Computed values

LAK run on MnRuAs (space group P-62m), +3% biaxial strain in the (0001) plane, other dimensions held finished: total magnetic moment per atom = 1.50 μB per atom [experiment: unstrained MnRuAs (Fe2P type, P-62m): saturation moment per atom = 1.3 μB]
PBE run on AsCrHf₉Mo₃ (space group No. 194) finished: total magnetic moment per atom = 0.00 μB per atom
revTPSS run on Fe₂LaO₆Pb (space group No. 155) finished: total magnetic moment per atom = 0.66 μB per atom
WC run on Bi₃Eu (space group No. 123), (001) biaxial strain, ε = +0.75% finished: total magnetic moment per atom = 0.00 μB per atom